Calculated properties

- bromine-modified silicon (100) (starting surface: clean, p(2×2) asymmetric dimers, amount added: 13.5 atoms/nm²), recoil ejection of Si2Br5 from the surface, Si2Br5 recoiling as a unit along the outward normal, bound to the surface by 1 Si–Si bond, its Si initially 3.48 Å below the uppermost atom, 1.18 nm² supercell at 0 K: r²SCAN+rVV10 on r²SCAN geometries (remark: the same calculation in r2SCAN missed its lab check on differences between elements' cohesive energies) frozen-atom removal energy (to take neutral Si2Br5 far away with every atom frozen) 3.01 eV
- manganese adatom on copper (110): transition-state theory on RPBE with r²SCAN+rVV10's prefactor (remark: the same calculation in r2SCAN+rVV10 missed its lab check on barriers) rate per path of hopping in the easiest direction (25 °C) 8e+09 s⁻¹, rate per path of hopping in the easiest direction (100 °C) 2.4e+10 s⁻¹, rate per path of hopping in the easiest direction (250 °C) 8.5e+10 s⁻¹
- non-crystalline Al2O3 layer over a non-crystalline InGaZn4O7 underlayer, O atom (bonded to 1 Al at 1.81 Å, 1 Ga at 1.92 Å and 2 Zn at 1.96 to 2.26 Å; 2.8 Å from the defect's centre; 0.3 Å into the amorphous Al2O3 from the interface) at an O vacancy with added N (charge -1; 0.9 Å into the amorphous InGaZn4O7 from the interface) in a stack: HSE06 ΔSCF (remark: atoms' shifts narrowly missed their lab check; one small model of the interface) core-level O 1s binding-energy shift (relative to the same atom without the defect) -0.96 eV
- Si at the Σ5 [001] symmetric tilt grain boundary with (210) boundary plane in fcc Al, sitting substitutionally on Al positions, solute excess counted as 1.12 solute atoms per nm²: PBEsol + Landauer transport (remark: the same calculation in r2SCAN missed its lab check on pure metals' clean boundaries; may not be converged) specific resistance added to the clean boundary's -0.002 fΩ m², specific resistance 0.384 fΩ m², mean electron reflection probability 36.5 %, Landauer conductance per area 0.9489 ×10¹⁵ S/m²
- AlCl3 on iPr-dad-precovered Al/Ni-terminated NiAl(110) (1.2 iPr-dad/nm²), 1.64 nm² cell, iPr-dad: 1,4-diisopropyl-1,4-diazabutadiene: rev-vdW-DF2 shortest bond from adsorbate Al to surface Ni 2.35 Å, shortest bond from adsorbate Al to surface Al 3.03 Å, shortest bond from adsorbate Cl to surface Al 2.52 Å, longest Al-Cl bond length within the adsorbate 2.29 Å
- bare (-111) surface of monoclinic ZrO2, Cl atom (bonded to Si; 3.8 Å above the adsorbate-free surface's top heavy atom) of intact adsorbed SiCl4, adsorbed at a surface density of 0.75 × 10¹⁴ per cm²: HSE06 ΔSCF on r²SCAN+rVV10 geometries (remark: its lab check passed, but had no case like this; at best metastable, as a reacted form is lower) core-level Cl 2p3/2 binding energy (from the vacuum level of the adsorbate-free surface, calibrated to one measured line) 203.64 eV
- layered hexagonal (held flat) AlN with C on 2.08% of the anion sites and O on 2.08% of the anion sites, Al48CN46O cell at its equilibrium lattice parameters: HSE06 on r²SCAN+rVV10 geometries (remark: not checked against measurements) energy relative to the wurtzite phase 208.0 meV per formula unit
- wurtzite-type ZnO with sodium substituted on 16.7% and indium on 16.7% of the cation sites, zero stress, single Zn32Na8In8O48 SQS, homogeneous polarization switching via the nonpolar h-BN-like phase: GGA-PBEsol (remark: not checked against measurements) switching barrier 45.2 meV per formula unit, energy of the reversed state relative to the start, with the dopants left in place -4.8 meV per formula unit
- α-TeO2 (P41212), Au on Te's site: r²SCAN distance from the Au atom to its nearest neighbour, O (charge +1) 2.00 Å, displacement of the Au atom from the lattice site (charge +1) 0.48 Å, distance from the Au atom to its nearest neighbour, O (charge -1) 2.02 Å, displacement of the Au atom from the lattice site (charge -1) 0.56 Å, distance from the Au atom to its nearest neighbour, O (charge -2) 2.07 Å, displacement of the Au atom from the lattice site (charge -2) 0.64 Å
- α-quartz SiO2(0001) with 9.7 F per nm², etch step (*O)SiF3 + H2O(g) → *OH + SiF3(OH)(g) (H2O breaking the last Si-O back bond; once the site has reacted with 1 HF), 1.44 nm² cell: HSE06-D3(BJ)//r²SCAN+rVV10 (remark: one edge is a state of the slab's back) lowest unoccupied level of the slab (after the step, with any gaseous product gone, relative to vacuum) -2.45 eV
- wurtzite GaN, pair made of manganese on the gallium site and a nitrogen monovacancy, charge +1, spin 2, about Cs symmetry, nucleus: Ga with 4 N at 1.93 to 1.95 Å, 3.23 Å from the atom with the most spin, mean of 2 alike: DD-PBE0 on HSE06 geometries quadrupole coupling eQVzz/h of ⁶⁹Ga -4.07 MHz, net spin on the atom (in its Voronoi cell) 0.014 electrons
- clean Co(0001) surface, Cl atom (in Cl4Ta; bonded to Ta, and to Co of the surface; one of 2 alike) of the adsorbed product of the step TaCl5 → TaCl4* + Cl*, adsorbed at a surface density of 1.19 × 10¹⁴ per cm²: r²SCAN ΔSCF on r²SCAN+rVV10 geometries (remark: not checked against measurements; the product may have lower forms) core-level Cl 2p3/2 binding-energy shift (relative to Cl bonded to Ta in gaseous TaCl5, a mean over 5 such atoms, after adding the adsorbate-free surface's work function) -2.20 eV, initial-state part of the Cl 2p3/2 shift (relative to Cl bonded to Ta in gaseous TaCl5, a mean over 5 such atoms, after adding the adsorbate-free surface's work function) 0.09 eV, final-state (screening) part of the Cl 2p3/2 shift (relative to Cl bonded to Ta in gaseous TaCl5, a mean over 5 such atoms, after adding the adsorbate-free surface's work function) -2.29 eV
- Ni2Al3 (P-3m1), In migration by the vacancy mechanism, on Al's site, paired with a vacancy of Al: r²SCAN (remark: this method missed its lab check; an upper bound) activation energy of diffusion at a fixed vacancy concentration 0.71 eV
- ZrHfO4 (Cmmm, no. 65), silver on the zirconium site: r²SCAN with HSE06 band edges (remark: less sure for a partly filled d or f shell; a charge may not be stable; the host's gap may be too narrow) transition level above valence band (+1/0) 0.96 eV, transition level below conduction band (+1/0) 4.34 eV, transition level above valence band (0/-1) 1.19 eV, transition level below conduction band (0/-1) 4.11 eV
- t-phase HfO2 (P42/nmc) with 12.5% Al (cation-site basis) and 3.12% compensating O vacancies (O-site basis), film constrained in plane to the (001) net of the polar phase, biaxially strained by 0%, own lowest-energy orientation, alloy modeled by one Hf28Al4O62 SQS: LDA (remark: the same calculation in r2SCAN+rVV10 missed its lab check; a more distorted form of the stress-free polar phase is lower; the tetragonal cell is distorted, and is tetragonal only on average) energy relative to the polar Pca21 film -45.3 meV per formula unit
- the aqueous cleavage of the Si-Si bond of SiH(OH)-Si on an edge of a ten-atom cage cut from silicon and capped with H, as on a (100) face (a cluster model of silicon) by water (helped by H3PO4), 3 further explicit waters, etchant at 1 mol/L, associative path: LC-ωPBE-D3(BJ)/SMD//B3LYP-D4 (remark: this method missed its lab check; the change with temperature is unreliable) log10 of the Eyring rate per bond in s⁻¹ (80 °C, 1 mol/L of etchant) -5.5, log10 of the Eyring rate per bond in s⁻¹ (160 °C, 1 mol/L of etchant) -4.2